{"compound": "SrCa3Cu", "space_group": "#221", "system": "on the lattice of SrCa3Pt", "method": "DFT (PBEsol)", "direction-averaged Drude plasma frequency [eV]": 2.985, "direction-averaged ρλ [10⁻¹⁶ Ω m²]": 25.80}
{"compound": "ordered HgSnAs1.5Sb0.5", "space_group": "#5", "method": "MACE-MPA-0 (machine-learned potential)", "formation enthalpy [eV atom⁻¹]": 0.03}
{"compound": "Rb2HOBr", "space_group": "#11", "method": "DFT (PBEsol)", "ε(0)": 6.6}
{"compound": "Na2Al2PoTe3", "space_group": "#42", "method": "DFT (PBEsol)", "Voigt–Reuss–Hill shear modulus [GPa]": 7.84, "isotropic Young's modulus in the Voigt–Reuss–Hill (VRH) scheme [GPa]": 21.31, "highest Γ-point phonon frequency of the simulation cell [cm^-1]": 326.4, "NaAlPo2–NaAlTe2 mixing energy (I4/mcm endmembers as reference) [meV/atom]": 2.517, "ν (Hill average)": 0.359, "longitudinal sound velocity v_l (polycrystalline) [km/s]": 2.659}
{"compound": "ZrNbNiSi3", "space_group": "#38", "method": "DFT (PBEsol)", "density of states within about 0.2 eV of the Fermi energy [states/eV per atom]": 0.520, "Voigt–Reuss–Hill shear modulus [GPa]": 74.86, "isotropic Young's modulus in the Voigt–Reuss–Hill (VRH) scheme [GPa]": 192.7, "ν (Hill average)": 0.287, "longitudinal sound velocity v_l (polycrystalline) [km/s]": 6.493, "transverse acoustic velocity v_T in polycrystalline form [km/s]": 3.547}
{"compound": "Sc3Ru2Ni", "space_group": "#123", "method": "SevenNet-0 (machine-learned potential)", "stiffness matrix element C44 [GPa]": 24.85, "ν (Hill average)": 0.393, "longitudinal sound velocity v_l (polycrystalline) [km/s]": 4.838, "transverse acoustic velocity v_T in polycrystalline form [km/s]": 2.033, "Debye temperature derived from elastic moduli [K]": 269.2}
{"compound": "NbMoRh2Pt2Zn2", "space_group": "C222", "method": "SevenNet-l3i5 (machine-learned potential)", "lowest optical-branch frequency at the BZ center (negative for an imaginary mode) [cm^-1]": 49.21}
{"compound": "chalcopyrite CuBSe2", "system": "-3% uniaxial strain along [110]", "method": "DFT (PBEsol)", "atomic volume [Å³ per atom]": 16.3}
{"compound": "ScLaYAg", "space_group": "#99", "method": "DFT (PBEsol)", "remark": "doubtful", "avg. Fermi velocity v_F [10⁵ m/s]": 2.546}
{"compound": "HfAl2", "space_group": "#65", "method": "SevenNet-l3i5 (machine-learned potential)", "lowest optical-branch frequency at the BZ center (negative for an imaginary mode) [cm^-1]": 95.24}
{"compound": "ordered Mg0.5Cd0.5S", "space_group": "#122", "method": "r2SCAN meta-GGA", "formation enthalpy [eV atom⁻¹]": -1.23}
{"compound": "ordered Mg0.5Cd0.5Se", "space_group": "#115", "system": "on the lattice of MgCdS2", "method": "HSE06 hybrid DFT", "calculated E_g (direct) [eV]": 2.951}
{"compound": "NbSiP", "space_group": "#129", "method": "DFT (PBEsol)", "atomic volume [Å³ per atom]": 14.8}
{"compound": "Ruddlesden-Popper Ba2SnO4", "space_group": "I4/mmm", "system": "+0.8% biaxial strain in the (001) plane", "method": "r2SCAN meta-GGA", "lowest optical-branch frequency at the BZ center (negative for an imaginary mode) [cm^-1]": 88.39, "⟨ε_∞⟩": 3.993, "static refractive index n(0) averaged over directions": 1.998, "birefringence n_∥ − n_⊥ relative to the optic axis": 0.028}
{"compound": "zinc blende beryllium telluride", "system": "+1% biaxial strain in the (111) plane", "measured": "unstrained BeTe (zincblende (sphalerite type), F-43m): a = 5.62 Å; unstrained BeTe (zincblende, F-43m): density 5.09 g/cm³ (calculated (X-ray) density)", "method": "r2SCAN meta-GGA", "cell length a [Å]": 5.693, "D_calc [g/cm3]": 4.917, "⟨d_NN⟩ [Å]": 2.452, "shortest Te nearest-neighbour distance [Å]": 2.452, "maximum distance from Te to its first-shell neighbors [Å]": 2.470, "ε_⊥ (normal to the (111) plane) [%]": -0.379}
{"compound": "NbTa2C2", "space_group": "R-3m", "method": "HISS", "density of states within about 0.2 eV of the Fermi energy [states/eV per atom]": 0.220}